DFT results

According to DFT (r2SCAN), a Ga atom (bonded to 4 O; to 5 O without the defect; 3.98 Å from the defect) at an O vacancy holding two H (charge 0; as two H on metals; the missing O was bonded to 3 In and 1 Zn; nearest metals In at 1.8 Å, Zn at 2.0 Å, In at 2.2 Å, In at 2.6 Å and Ga at 3.5 Å) in amorphous InGaZnO4 (a-InGaZnO4) (remark: such values missed their lab check; a learned potential made the glass; includes a lasting rearrangement of the glass; the sign means little, as η is near 1) has a ⁷¹Ga quadrupolar coupling constant C_Q of -19.7 MHz and an asymmetry parameter η of the electric field gradient tensor of 0.90.
At the LAK on r²SCAN geometries level, a Ga atom (bonded to 4 O; 2.97 Å from the defect) at interstitial H (charge +1; as a hydroxyl; nearest metals Zn at 2.5 Å, In at 2.5 Å, Ga at 2.5 Å, Zn at 2.6 Å and In at 2.7 Å) in a-InGaZnO (In:Ga:Zn = 1:3:2) (remark: such values missed their lab check; a learned potential made the glass) shows a ⁷¹Ga quadrupolar coupling constant C_Q of 26.5 MHz.
According to LAK on r²SCAN geometries, a Ga atom (neighbours O at 1.81, 1.87 and 1.89 Å; H at 1.53 Å; nearest metal Ga at 3.04 Å; 1.53 Å from the defect) at interstitial H (charge -1; as H on metal; nearest metals Ga at 1.5 Å, In at 2.3 Å, Zn at 2.5 Å, Zn at 2.5 Å and Zn at 3.1 Å) in a-InGaZnO (In:Ga:Zn = 1:1:4) (remark: such values missed their lab check; a learned potential made the glass; usually not the lowest form at this charge; includes a lasting rearrangement of the glass) has a ⁷¹Ga quadrupolar coupling constant C_Q of -20.5 MHz and an asymmetry parameter η of the electric field gradient tensor of 0.23.
According to LAK on r²SCAN geometries, a Ga atom (bonded to 5 O; 3.82 Å from the defect) at an O vacancy (charge +2; the missing O was bonded to 3 In and 1 Zn; nearest metals In at 2.4 Å, In at 2.5 Å, In at 2.6 Å, Zn at 2.8 Å and In at 3.5 Å) in a-InGaZnO (In:Ga:Zn = 3:1:2) (remark: such values missed their lab check; a learned potential made the glass) has a ⁷¹Ga quadrupolar coupling constant C_Q of -13.4 MHz.
According to LAK on r²SCAN geometries, a Ga atom (bonded to 5 O at 1.86 to 2.03 Å) in a-InGaZnO (In:Ga:Zn = 1:3:6) (quenched sample no. 2, free of defects) (remark: such values missed their lab check; a learned potential made the glass) has a ⁷¹Ga quadrupolar coupling constant C_Q of -13.3 MHz.
According to HSE06 on r²SCAN geometries, a Ga atom (bonded to 4 O; 3.39 Å from the defect) at interstitial H (charge -1; as H on metal; nearest metals In at 1.7 Å, In at 3.1 Å, In at 3.2 Å, Ga at 3.4 Å and Ga at 3.5 Å) in amorphous In-Ga-Zn oxide (In:Ga:Zn = 2:2:1) (remark: such values missed their lab check; a learned potential made the glass; usually not the lowest form at this charge; includes a lasting rearrangement of the glass; the sign means little, as η is near 1) has a ⁷¹Ga quadrupolar coupling constant C_Q of 18.9 MHz.
According to HSE06 on r²SCAN geometries, a Ga atom (bonded to 4 O at 1.83 to 1.89 Å) (the highest in coupling of 3 such) in a-InGaZnO (In:Ga:Zn = 1:4:1) (quenched sample no. 2, free of defects) (remark: such values missed their lab check; a learned potential made the glass) has a ⁷¹Ga quadrupolar coupling constant C_Q of 26.1 MHz.
According to DFT (r2SCAN), a Ga atom (bonded to 4 O; to 5 O without the defect; 2.08 Å from the defect) at an O vacancy holding one H (charge -1; as H on metal; the missing O was bonded to 3 Ga; nearest metals Ga at 1.6 Å, In at 1.8 Å, Ga at 2.1 Å, Ga at 3.1 Å and Ga at 3.4 Å) in amorphous In-Ga mixed oxide with a molar In-to-Ga ratio of 1:5 (remark: such values missed their lab check; a learned potential made the glass; metals trap two of the electrons, and in HSE06 such forms are almost never as stable as charge +1) has a ⁷¹Ga quadrupolar coupling constant C_Q of -13.8 MHz and an asymmetry parameter η of the electric field gradient tensor of 0.67.
At the LAK on r²SCAN geometries level, a Ga atom (bonded to 5 O; 3.33 Å from the defect) at an O vacancy holding two H (charge +2; as one H on metal and a hydroxyl; the missing O was bonded to 3 In and 1 Zn; nearest metals In at 2.0 Å, Zn at 2.1 Å, In at 2.3 Å, In at 2.7 Å and Ga at 3.1 Å) in a-InGaZnO (In:Ga:Zn = 4:2:3) (remark: such values missed their lab check; a learned potential made the glass) shows a ⁷¹Ga quadrupolar coupling constant C_Q of 11.2 MHz.
At the LAK on r²SCAN geometries level, a Ga atom (bonded to 4 O at 1.85 to 1.87 Å) in amorphous Ga2O3 (a-Ga2O3) (quenched sample no. 1, free of defects) (remark: such values missed their lab check; a learned potential made the glass; the sign means little, as η is near 1) shows a ⁷¹Ga quadrupolar coupling constant C_Q of 19.7 MHz.
According to LAK on r²SCAN geometries, a Ga atom (bonded to 4 O at 1.81 to 1.89 Å) (the higher in coupling of 2 such) in amorphous In-Ga mixed oxide with a molar In-to-Ga ratio of 1:1 (quenched sample no. 2, free of defects) (remark: such values missed their lab check; a learned potential made the glass) has a ⁷¹Ga quadrupolar coupling constant C_Q of 21.4 MHz.
At the LAK on r²SCAN geometries level, a Ga atom (bonded to 4 O; to 5 O without the defect; 2.42 Å from the defect) at interstitial H (charge +1; as a hydroxyl; nearest metals Ga at 2.4 Å, In at 2.4 Å, In at 2.7 Å, Zn at 2.8 Å and Zn at 3.0 Å) in a-InGaZnO (In:Ga:Zn = 2:1:2) (remark: such values missed their lab check; a learned potential made the glass) shows a ⁷¹Ga quadrupolar coupling constant C_Q of 18.9 MHz.